SevenNet-0 (machine-learned potential) run on Cu2ZnGeTeS3 in Cm finished: vt (polycrystal) = 1.841 km/s, θD^el = 223.7 K